{"compound": "B2 ScZn", "space_group": "Pm-3m", "method": "r2SCAN, from the Fermi surface", "mean plasma frequency [eV]": 4.78}
{"compound": "Ni3InSnS2", "space_group": "R-3m", "method": "r2SCAN, from the Fermi surface", "mean plasma frequency [eV]": 3.84}